Simulation summary

compound  system  method  remark  Gibbs energy of the reactant complex relative to the separated reactants (25 °C) [kJ/mol]  Gibbs energy of the intermediate relative to the separated reactants (adduct, 25 °C) [kJ/mol]  Gibbs energy of the second transition state relative to the separated reactants (2 Si-O bonds form, Si-Si breaks, O-O breaks and H transfer, 25 °C) [kJ/mol]  Gibbs energy of the product complex relative to the separated reactants (25 °C) [kJ/mol]
Si–Si bond oxidation by H2O2 in the presence of HCl in water (SiH(SiH3)F-SiH3 cluster model of Si)  3 extra waters included explicitly, relative to the preassociated etchant at 1 M, multistep oxidation path  r2SCAN-D4/SMD//B3LYP-D4  this method missed its lab check  15.2  55.6  61.3  -498.6